First-principles data

Q: What does r2SCAN+rVV10 give for Co2FeIn [Immm, No. 71]?
A: The magnetic moment per atom is 1.37 μ_B/atom.